Computed values

HSE06 run on zinc-blende gallium arsenide [F4̄3m, cubic], Mo on the Ga site (Mo_{Ga}), most favourable atomic arrangement for each defect charge finished: isotropic principal value of the elastic dipole (positive if it expands the crystal) (charge -1, Fermi level at the valence band top) = 0.9 eV
r2SCAN run on zinc-blende ZnSe [F4̄3m, cubic], As on the Se site (As_{Se}), most favourable atomic arrangement for each defect charge (remark: not checked against measurements) finished: isotropic principal value of the elastic dipole (positive if it expands the crystal) (charge -1, Fermi level at the valence band top) = -0.1 eV